When N_O near the a-Al<sub>2</sub>O<sub>3</sub>/bixbyite In<sub>2</sub>O<sub>3</sub>(001) interface (in the bixbyite In<sub>2</sub>O<sub>3</sub> region, d = 2.5 Å from interface 1) is calculated with r²SCAN (remark: one site in one model; includes a wider rearrangement of the stack; an unsure charge correction; the same calculation in HSE06 missed its lab check), the +5/+4 ionization level above the VBM of bixbyite In<sub>2</sub>O<sub>3</sub> is 0.34 eV and the +4/0 ionization level above the VBM of bixbyite In<sub>2</sub>O<sub>3</sub> is 0.95 eV.